PBEsol run on CuGeSiP3, (010) film, about 8 Å thick (on the ordered crystal's own axes), with Sb for the outermost P finished: vacuum work function = 4.80 eV
r2SCAN run on HfTi3VN5 [R3m], Mn substituting for V, 1 in 4 finished: DOS spin polarization near EF = 15.78 %, highest spin moment of any atom = 3.961 μ_B
PBEsol run on TiTa₂Nb₆ [C2/m], (001) surface plane, 5.0 Å thick layer finished: DOS near EF (about ±0.2 eV) = 1.449 states/eV per atom
r2SCAN run on Nb₅Mn [P4/mmm], (101) surface plane, 9.1 Å thick layer finished: DOS near EF (about ±0.2 eV) = 0.999 states/eV per atom
TASK run on LaHf₂Ir₂ [I4/mmm], neutral La interstitial, periodic cell with 25 atoms finished: DOS near EF (about ±0.4 eV) = 0.616 states/eV per atom
HSE06 run on Zr₃Nb₂Sn₃ [P6₃/mcm] finished: DOS near EF (about ±0.4 eV) = 0.514 states/eV per atom
PBEsol run on Mg2HgZnSe4 [I-42m], (100) surface, 5.9 Å film finished: surface formation energy = 0.87 J/m^2
PBEsol run on Tb₂Co₂Al [Immm], (100) surface plane, 4.0 Å thick layer finished: vacuum work function = 3.33 eV
r2SCAN run on TaMn₅Al₄ [P4/mmm] (remark: doubtful) finished: lowest zone-center optical phonon frequency (negative if imaginary) = 77.05 cm^-1
GLLB-SC run on Ba₂SH₂ [P3̄m1] finished: hole effective mass (harmonic mean over directions) = 0.898 m_e
r2SCAN run on NiAs-type SnCu, Mg substituting for Sn, substitution level 1/16 finished: lattice parameter along the a axis = 4.128 Å, c lattice constant = 5.014 Å, average distance from the dopant site to its 6 nearest neighbors = 2.733 Å, relative variation of the volume per atom = -0.423 %
SevenNet-0 (machine-learned potential) run on AlTaSeS₃ [C2/m] (remark: doubtful: it includes the strain energy of another functional's geometry) finished: E_mix (ref. AlTaS₄ and AlTaSe₄, both P2/m) = 4.257 meV per atom
r2SCAN run on ZrRuP (zirconium ruthenium phosphide) [P31m], neutral P-site vacancy (next to 6 Ru and 3 Zr), periodic cell with 27 atoms finished: DOS near EF (about ±0.4 eV) = 0.425 states/eV per atom
r2SCAN run on ZrTa3Nb4 [P4/mmm] finished: DOS near EF (about ±0.4 eV) = 1.434 states/eV per atom
MS1 run on Hf₂ZrO [Pnna], (110) surface plane, 9.4 Å thick layer finished: vacuum work function = 3.28 eV
r2SCAN run on CrIr2Pd [R-3m], (11-20) surface, 6.7 Å film finished: vacuum work function = 4.56 eV
PET-OMAD-S (machine-learned potential) run on Zn₃CdSSe₂Te [Pm] finished: formation energy per atom = -0.57 eV atom⁻¹
AM05 run on LuAG (lutetium aluminum garnet), Ti substituting for Lu, substitution level 1/12 (remark: doubtful: it includes the strain energy of another functional's geometry) finished: energy of substitution = 2.97 eV
PBEsol run on Pt2Sn3 [P63/mmc], Ag substituting for Sn (10-fold site), 5.56% Ag finished: DOS near EF (about ±0.4 eV) = 0.332 states/eV per atom
r2SCAN+SOC run on TaIr₂ [I4₁/amd] (remark: doubtful: it includes the strain energy of another functional's geometry) finished: formation energy per atom = -0.72 eV atom⁻¹
HISS run on Sr₂PbSnO₆ [P2₁/c], (010) surface plane, 11.8 Å thick layer finished: electron affinity (EA) = 4.84 eV
PET-OMat-S (machine-learned potential) run on Y₂IrNi [Amm2], (010) surface plane, 3.9 Å thick layer finished: surface formation energy = 1.09 J/m^2
HSEsol run on KCuO₂ (potassium cuprate(III)) [Cmcm], (100) surface plane, 4.5 Å thick layer finished: electron affinity (EA) = 1.57 eV
r2SCAN run on YCo2Ga2 [I4/mmm], (100) surface, 8.0 Å film finished: vacuum work function = 4.26 eV
r2SCAN run on Ti₃SiO [Cmcm], Br substituting for O, substitution level 1/6 finished: energy of substitution = 7.32 eV
PBEsol run on Ni₃PdTi₄ [Cm] finished: volume = 13.5 Å3/atom
SevenNet-0 (machine-learned potential) run on Mn₂Cr₃AlSe₈ [R3̄m], neutral Al-on-Cr antisite, vs. pure elements, 28 atoms/cell finished: defect formation energy = -0.62 eV
HSE06 run on Sr3CoC3N3 [P63/m], (0001) surface, 8.0 Å film finished: surface formation energy = 0.65 J/m^2
LDA run on K₂IrBr₆ (potassium hexabromoiridate(IV)) [Fm3̄m], (111) surface plane, 17.6 Å thick layer (remark: doubtful: it includes the strain energy of another functional's geometry) finished: surface formation energy = 0.16 J/m^2
PBEsol run on Al7P4As3 [Cm], neutral Al vacancy (site 4 of 7), 42-atom cell (remark: doubtful: the moment doesn't fit the electron count, so bands are partly filled on this k-mesh) finished: theoretical max. energy gap near EF = 1.117 eV, theoretical electronic gap between occupied and empty levels = 0.000 eV
OFR2 run on Ca₂Mg₃Zn [P6₃/mmc], (101̄0) surface plane, 10.6 Å thick layer finished: DOS near EF (about ±0.2 eV) = 0.806 states/eV per atom
PET-OMat-S (machine-learned potential) run on Co₄As₃PS₄ [Cm] finished: formation energy per atom = -0.46 eV atom⁻¹